Q: What does DFT (r2SCAN) give for the V2CAs MAX phase(10-10) surface?
A: The electron work function is 4.7 eV.

Task: estimate the DFT (r2SCAN) result for the Ta2GeC(10-12) surface (P63/mmc).
Answer: electron work function 4.0 eV